Computed values

compound, system, functional, remark, result
"hydroxylated anatase TiO2(001), with 4.7 terminal OH per nm²", "C atom (in C6H19N2Si, which has no bond to the surface; bonded to 3 H and Si; C-Si 1.86 Å) of reacted SiMe2(NMe2)2 (turned into C6H19N2Si (with H from the slab, with no bond to the surface)), coverage 0.78 per nm²", PBEsol ΔSCF on r²SCAN+rVV10 geometries, "its lab check passed, but had no case like this; the real surface's full reconstruction is left out; other products may be lower", "C 1s core ionization energy (relative to the vacuum level of the surface with no adsorbate, calibrated using one experimental peak) 291.00 eV"
low-density amorphous InGaZnO4 (5.24 g/cm³), "O atom (of a hydroxyl; neighbours In at 2.14 Å (which has 6 O), In at 2.17 Å (5 O); H at 0.967 Å; 0.97 Å from the defect) at interstitial H (charge +1; as a hydroxyl; nearest metals In at 2.6 Å, In at 2.7 Å, Ga at 3.0 Å, Ga at 3.1 Å and Zn at 3.1 Å), 1 eV broadening, energies calibrated against the measured ZnO peak", LAK with a full core hole on r²SCAN geometries, not checked against measurements; a learned potential made the glass, O K-edge XAS peak cross-section (1st of 4 peaks) 1.21 Mb; absolute height of the 2nd of 4 peaks in the oxygen K-edge absorption spectrum 0.83 Mb; O K-edge XANES peak cross-section (peak 3 of 4) 0.58 Mb; O K-edge absorption cross section at the 4th of 4 peaks 0.38 Mb